First-principles data

Within HSE06+rVV10 on r2SCAN+rVV10 geometries, one Sc atom on free-standing monolayer 1T-HfS2 with one S vacancy in the upper face (where it lands from above, in a periodic sheet of 47 atoms) (remark: the spin state depends on the k-mesh) is found to have a HOMO energy referenced to vacuum at the atom-bearing face of -4.55 eV and an ε_LUMO relative to E_vac on the atom's side of -4.21 eV. Within r2SCAN+rVV10, one Cd atom on free-standing monolayer h-BN with a 21.8° tilt boundary of pentagons and heptagons, with N-N bonds (where it lands from above, in a periodic sheet of 96 atoms) (remark: the cell has a second, opposite boundary) is found to have a HOMO energy referenced to vacuum at the atom-bearing face of -5.45 eV and an ε_LUMO relative to E_vac on the atom's side of -2.10 eV. Within HSE06+rVV10 on r2SCAN+rVV10 geometries, one Zn atom on free-standing monolayer 1H-WSe2 with a vacancy of one W and all its six Se neighbours (where it lands, in a periodic sheet of 74 atoms) is found to have a HOMO energy referenced to vacuum at the atom-bearing face of -5.53 eV and an ε_LUMO relative to E_vac on the atom's side of -5.16 eV. single Pb atom on free-standing monolayer 1H-WSe2 with a V_WSe3 vacancy complex (one W and three neighbouring Se, cut from the upper face) (adsorption from the upper side, 77 sheet atoms per supercell) was studied in r2SCAN+rVV10, where its HOMO energy referenced to vacuum at the atom-bearing face equals -4.67 eV and its ε_LUMO relative to E_vac on the atom's side equals -4.28 eV.